{"compound": "surface reaction CH3C(C)CHC(C)CH3* + O* ⟶ CH3C(C)CHC(C)CH2* + OH* on the Ru(0001) slab", "method": "rev-vdW-DF2", "remark": "the barrier may be too low, as DFT didn't follow the whole path", "d(C–H) at the transition state for the bond being cleaved [Å]": 1.54, "H–O distance in the transition state, forming bond [Å]": 1.12, "abs(ν_imag) at the TS, rigid slab [cm⁻¹]": 778, "total net Bader charge of the adsorbed species in the TS geometry [e]": -1.48, "ZPE difference between transition state and initial state [eV]": -0.13}
{"compound": "surface dissociation step CH3NC(CH3)NC* + * → CH2NC(CH3)NC* + H* on Co/Si-terminated CoSi(100)", "method": "rev-vdW-DF2", "d(C–H) at the transition state for the bond being cleaved [Å]": 1.59, "abs(ν_imag) at the TS, rigid slab [cm⁻¹]": 718, "total net Bader charge of the adsorbed species in the TS geometry [e]": -0.80, "ZPE difference between transition state and initial state [eV]": -0.12}
{"compound": "the reaction CH3CH* → CH3C* + H* on Al/Ir-terminated IrAl(110)", "method": "rev-vdW-DF2", "d(C–H) at the transition state for the bond being cleaved [Å]": 1.40, "abs(ν_imag) at the TS, rigid slab [cm⁻¹]": 200, "total net Bader charge of the adsorbed species in the TS geometry [e]": -0.77, "ZPE difference between transition state and initial state [eV]": -0.12}
{"compound": "bond scission of adsorbed CHC that gives C2* and H* on rhodium (111)", "method": "rev-vdW-DF2", "d(C–H) at the transition state for the bond being cleaved [Å]": 1.63, "abs(ν_imag) at the TS, rigid slab [cm⁻¹]": 947, "total net Bader charge of the adsorbed species in the TS geometry [e]": -0.59, "ZPE difference between transition state and initial state [eV]": -0.15}
{"compound": "bond scission of adsorbed CH2F2 that gives CHF2* and H* on iridium (211)", "method": "rev-vdW-DF2", "d(C–H) at the transition state for the bond being cleaved [Å]": 1.34, "abs(ν_imag) at the TS, rigid slab [cm⁻¹]": 329, "total net Bader charge of the adsorbed species in the TS geometry [e]": -0.01, "ZPE difference between transition state and initial state [eV]": -0.12}
{"compound": "dissociation of adsorbed CH3NCH2 into adsorbed CH2NCH2 and an adsorbed H atom on Ni-terminated δ-Ni2Si(100) (axes b < a < c)", "method": "rev-vdW-DF2", "d(C–H) at the transition state for the bond being cleaved [Å]": 1.54, "abs(ν_imag) at the TS, rigid slab [cm⁻¹]": 839, "total net Bader charge of the adsorbed species in the TS geometry [e]": -0.37, "ZPE difference between transition state and initial state [eV]": -0.19}
{"compound": "C5H5* → cyclo[CCHCHCHCH]* + H* on Al/Sc-terminated Al3Sc(111)", "method": "rev-vdW-DF2", "d(C–H) at the transition state for the bond being cleaved [Å]": 1.67, "abs(ν_imag) at the TS, rigid slab [cm⁻¹]": 1390, "total net Bader charge of the adsorbed species in the TS geometry [e]": -1.54, "ZPE difference between transition state and initial state [eV]": -0.21}
{"compound": "decomposition of CH3NH2* into CH2NH2* and H* over Si/Ti-terminated TiSi2(131) in the C54 phase (lattice constants ordered a < b < c)", "method": "rev-vdW-DF2", "d(C–H) at the transition state for the bond being cleaved [Å]": 1.82, "abs(ν_imag) at the TS, rigid slab [cm⁻¹]": 121, "total net Bader charge of the adsorbed species in the TS geometry [e]": -0.52, "ZPE difference between transition state and initial state [eV]": -0.17}
{"compound": "bond scission of adsorbed CHCO that gives CCO* and H* on copper (111)", "method": "rev-vdW-DF2", "d(C–H) at the transition state for the bond being cleaved [Å]": 1.68, "abs(ν_imag) at the TS, rigid slab [cm⁻¹]": 644, "total net Bader charge of the adsorbed species in the TS geometry [e]": -0.64, "ZPE difference between transition state and initial state [eV]": -0.17}
{"compound": "the reaction CH3CCH* → CH2CCH* + H* on Si-terminated CoSi2(111)", "method": "rev-vdW-DF2", "d(C–H) at the transition state for the bond being cleaved [Å]": 1.94, "abs(ν_imag) at the TS, rigid slab [cm⁻¹]": 556, "total net Bader charge of the adsorbed species in the TS geometry [e]": -1.83, "ZPE difference between transition state and initial state [eV]": -0.17}
{"compound": "bond scission of adsorbed CH3CH2OH that gives CH2CH2OH* and H* on nickel (111)", "method": "rev-vdW-DF2", "d(C–H) at the transition state for the bond being cleaved [Å]": 1.54, "abs(ν_imag) at the TS, rigid slab [cm⁻¹]": 912, "total net Bader charge of the adsorbed species in the TS geometry [e]": -0.12, "ZPE difference between transition state and initial state [eV]": -0.16}
{"compound": "reaction Mo(C6H6)2* → Mo(cyclo[CCHCHCHCHCH])(C6H6)* + H* on Si-terminated hexagonal MoSi2(10-11)", "method": "rev-vdW-DF2", "d(C–H) at the transition state for the bond being cleaved [Å]": 1.47, "abs(ν_imag) at the TS, rigid slab [cm⁻¹]": 854, "total net Bader charge of the adsorbed species in the TS geometry [e]": -0.10, "ZPE difference between transition state and initial state [eV]": -0.18}
{"compound": "dissociation of adsorbed CpH into adsorbed Cp and H on Al/Ni-terminated NiAl(110)", "method": "rev-vdW-DF2", "d(C–H) at the transition state for the bond being cleaved [Å]": 1.57, "abs(ν_imag) at the TS, rigid slab [cm⁻¹]": 523, "total net Bader charge of the adsorbed species in the TS geometry [e]": -0.33, "ZPE difference between transition state and initial state [eV]": -0.18}
{"compound": "the reaction CH3NCH2* → CH2NCH2* + H* on Hf/N-terminated HfN(100)", "method": "rev-vdW-DF2", "remark": "the program warned about an electronic state", "d(C–H) at the transition state for the bond being cleaved [Å]": 1.69, "abs(ν_imag) at the TS, rigid slab [cm⁻¹]": 601, "total net Bader charge of the adsorbed species in the TS geometry [e]": -1.18, "ZPE difference between transition state and initial state [eV]": -0.12}
{"compound": "CH3C(CH2)2NH2* → CH3C(CH)(CH2)NH2* + H* on the Mo/N-terminated β-Mo2N(001) surface", "method": "rev-vdW-DF2", "d(C–H) at the transition state for the bond being cleaved [Å]": 1.80, "abs(ν_imag) at the TS, rigid slab [cm⁻¹]": 698, "total net Bader charge of the adsorbed species in the TS geometry [e]": -1.00, "ZPE difference between transition state and initial state [eV]": -0.11}
{"compound": "elementary step cyclo[CH2CH2CH2CHCHCH]* → 1,3-CHD* + H* over Mo(111)", "system": "chd: 1,3-cyclohexadiene", "method": "rev-vdW-DF2", "d(C–H) at the transition state for the bond being cleaved [Å]": 1.50, "abs(ν_imag) at the TS, rigid slab [cm⁻¹]": 776, "total net Bader charge of the adsorbed species in the TS geometry [e]": -0.93, "ZPE difference between transition state and initial state [eV]": -0.14}
{"compound": "reaction Me-amd* → CH3NC(CH3)NCH2* + H* on Al/Rh-terminated RhAl(110)", "system": "Me-amd: N,N'-dimethylacetamidinate", "method": "rev-vdW-DF2", "d(C–H) at the transition state for the bond being cleaved [Å]": 1.54, "abs(ν_imag) at the TS, rigid slab [cm⁻¹]": 851, "total net Bader charge of the adsorbed species in the TS geometry [e]": -0.91, "ZPE difference between transition state and initial state [eV]": -0.14}
{"compound": "dissociation of adsorbed CH3C(CH2)OH into adsorbed CH3C(CH)OH and an adsorbed H atom on Si-terminated MnP-type RhSi(011) (axes b < a < c)", "method": "rev-vdW-DF2", "d(C–H) at the transition state for the bond being cleaved [Å]": 1.52, "abs(ν_imag) at the TS, rigid slab [cm⁻¹]": 666, "total net Bader charge of the adsorbed species in the TS geometry [e]": -0.47, "ZPE difference between transition state and initial state [eV]": -0.16}
{"compound": "reaction cyclo[C(CH3)CH2CH2CH2CH2]* → cyclo[C(CH3)CH2CH2CH2CH]* + H* on Si-terminated ZrSi2(021) (axes c < a < b)", "method": "rev-vdW-DF2", "d(C–H) at the transition state for the bond being cleaved [Å]": 1.85, "abs(ν_imag) at the TS, rigid slab [cm⁻¹]": 619, "total net Bader charge of the adsorbed species in the TS geometry [e]": -1.25, "ZPE difference between transition state and initial state [eV]": -0.21}
{"compound": "elementary step CH3CH2CH2* → CH3CHCH2* + H* on the Al-terminated (110) surface of γ-TiAl", "method": "rev-vdW-DF2", "d(C–H) at the transition state for the bond being cleaved [Å]": 1.53, "abs(ν_imag) at the TS, rigid slab [cm⁻¹]": 1013, "total net Bader charge of the adsorbed species in the TS geometry [e]": -0.89, "ZPE difference between transition state and initial state [eV]": -0.17}
{"compound": "reaction dmap* → CH3N(CH3)CH2C(CH3)O* + H* on Ni/Si-terminated NiSi(010) (axes b < a < c)", "system": "dmap: 1-dimethylamino-2-propoxide", "method": "rev-vdW-DF2", "remark": "the barrier may be too low, as DFT didn't follow the whole path", "d(C–H) at the transition state for the bond being cleaved [Å]": 1.68, "abs(ν_imag) at the TS, rigid slab [cm⁻¹]": 530, "total net Bader charge of the adsorbed species in the TS geometry [e]": -1.05, "ZPE difference between transition state and initial state [eV]": -0.18}
{"compound": "surface dissociation step CH3NH2* + * → CH2NH2* + H* on Al/Co-terminated CoAl(110)", "method": "rev-vdW-DF2", "d(C–H) at the transition state for the bond being cleaved [Å]": 1.51, "abs(ν_imag) at the TS, rigid slab [cm⁻¹]": 849, "total net Bader charge of the adsorbed species in the TS geometry [e]": -0.17, "ZPE difference between transition state and initial state [eV]": -0.17}
{"compound": "surface dissociation step CH3CH2CH3* + * → CH3CHCH3* + H* on N/Ti-terminated TiN(100)", "method": "rev-vdW-DF2", "d(C–H) at the transition state for the bond being cleaved [Å]": 1.65, "abs(ν_imag) at the TS, rigid slab [cm⁻¹]": 230, "total net Bader charge of the adsorbed species in the TS geometry [e]": -0.14, "ZPE difference between transition state and initial state [eV]": -0.13}
{"compound": "the reaction Ta(N(CH3)2)5* → Ta(CH3NCH2)(N(CH3)2)4* + H* on N-terminated ε-TaN(10-11)", "method": "rev-vdW-DF2", "d(C–H) at the transition state for the bond being cleaved [Å]": 1.41, "abs(ν_imag) at the TS, rigid slab [cm⁻¹]": 1026, "total net Bader charge of the adsorbed species in the TS geometry [e]": -0.48, "ZPE difference between transition state and initial state [eV]": -0.16}
{"compound": "the reaction C2H2* → CHC* + H* on Si-terminated TiSi(210) (axes b < c < a)", "method": "rev-vdW-DF2", "d(C–H) at the transition state for the bond being cleaved [Å]": 1.56, "abs(ν_imag) at the TS, rigid slab [cm⁻¹]": 1110, "total net Bader charge of the adsorbed species in the TS geometry [e]": -1.97, "ZPE difference between transition state and initial state [eV]": -0.17}
{"compound": "reaction Cu(iPr-amd)* → Cu(CH3CH(CH2)NC(CH3)NCH(CH3)CH3)* + H* on Al-terminated θ-CuAl2(001) precovered with 21.9 Cu per nm²", "system": "1.83 nm² cell, iPr-amd: N,N'-diisopropylacetamidinate", "method": "rev-vdW-DF2", "remark": "the surface itself rearranges; counts from the reactant's rearranged layer; the top may be too high, as its layer is in a higher form than the reactant's; the layer is metastable", "d(C–H) at the transition state for the bond being cleaved [Å]": 1.76, "abs(ν_imag) at the TS, rigid slab [cm⁻¹]": 881, "total net Bader charge of the adsorbed species in the TS geometry [e]": -0.52, "ZPE difference between transition state and initial state [eV]": -0.20}
{"compound": "CH3* → CH2* + H* on the Si-terminated NiSi2(111) surface", "method": "rev-vdW-DF2", "d(C–H) at the transition state for the bond being cleaved [Å]": 1.75, "abs(ν_imag) at the TS, rigid slab [cm⁻¹]": 685, "total net Bader charge of the adsorbed species in the TS geometry [e]": -1.05, "ZPE difference between transition state and initial state [eV]": -0.16}